{"formula": "Cd2ZnS2Se", "sg": "Imm2, orthorhombic", "xc": "PET-OMat-S (machine-learned potential)", "formation enthalpy [eV per atom]": -0.68}
{"formula": "TiAgAl2", "sg": "P3m1, trigonal", "xc": "PW91", "computed VBM–CBM gap [eV]": 0.00}
{"formula": "TeMoO6", "sg": "P4/mbm, tetragonal", "case": "5 GPa", "xc": "DFT (r2SCAN)", "cell volume per atom [A^3/atom]": 12.4}
{"formula": "Sr2PdO3", "sg": "Immm, orthorhombic", "xc": "DFT (r2SCAN)", "lowest optical phonon frequency at Γ (imaginary shown as negative) [cm-1]": -89.49}